Calculated properties

PaTaTc2 (space group No. 225) by DFT (PBEsol) => rise of pressure for each kelvin at fixed volume and 300 K by PBEsol 3.75 MPa/K, absolute value of the mean linear thermal expansion at 300 K by PBEsol 6.0 10⁻⁶/K
LuAu2Si2 (space group I4/mmm) by DFT (PBEsol) => rise of pressure for each kelvin at fixed volume and 300 K by PBEsol 5.62 MPa/K
BaPbSn (space group No. 156) by DFT (PBEsol) => rise of pressure for each kelvin at fixed volume and 300 K by PBEsol 1.53 MPa/K, adiabatic warming under pressure at 300 K by PBEsol 11.9 K/GPa
NaLi2Br3 (space group No. 164) by DFT (PBEsol) => rise of pressure for each kelvin at fixed volume and 300 K by PBEsol 3.68 MPa/K
ScSiB (space group I41md) by DFT (PBEsol) => rise of pressure for each kelvin at fixed volume and 300 K by PBEsol 3.44 MPa/K
AgZn3 (space group P63/mmc) by DFT (PBEsol) => rise of pressure for each kelvin at fixed volume and 300 K by PBEsol 6.87 MPa/K, product of the bulk modulus and the squared mean linear expansion at 300 K by PBEsol 47.3 J/(m³ K²)
CaAlAcO4 (space group No. 107) by DFT (PBEsol) => rise of pressure for each kelvin at fixed volume and 300 K by PBEsol 4.79 MPa/K
CsCl-type TmTl by DFT (PBEsol) => rise of pressure for each kelvin at fixed volume and 300 K by PBEsol 3.34 MPa/K, adiabatic warming under pressure at 300 K by PBEsol 9.3 K/GPa
CaZn2Si2 (space group No. 139) by DFT (PBEsol) => rise of pressure for each kelvin at fixed volume and 300 K by PBEsol 3.59 MPa/K
TcSiP (space group No. 8) by DFT (PBEsol) => rise of pressure for each kelvin at fixed volume and 300 K by PBEsol 3.64 MPa/K
YAlGe (space group Cmcm) by DFT (PBEsol) => rise of pressure for each kelvin at fixed volume and 300 K by PBEsol 3.22 MPa/K
TiMoC2 (space group No. 194) by DFT (PBEsol) => rise of pressure for each kelvin at fixed volume and 300 K by PBEsol 4.48 MPa/K
Zr2CSe MAX phase (space group P63/mmc) by DFT (PBEsol) => rise of pressure for each kelvin at fixed volume and 300 K by PBEsol 3.32 MPa/K, absolute value of the mean linear thermal expansion at 300 K by PBEsol 6.8 10⁻⁶/K
TmCd3 (space group No. 63) by DFT (PBEsol) => rise of pressure for each kelvin at fixed volume and 300 K by PBEsol 3.55 MPa/K
tantalum monoboride (TaB) (space group No. 62) by DFT (PBEsol) => rise of pressure for each kelvin at fixed volume and 300 K by PBEsol 4.32 MPa/K
YTh2S (space group R3m) by DFT (PBEsol) => rise of pressure for each kelvin at fixed volume and 300 K by PBEsol 1.86 MPa/K, absolute value of the change of pressure for each kelvin at fixed volume and 300 K by PBEsol 1.86 MPa/K